First-principles data

defect chalcopyrite ZnGa2Te4 in I-4 by r²SCAN → W_adh with Ag(111) (DFT, r²SCAN) 0.70 J/m2, r2SCAN wetting ratio with Ag(111) 0.39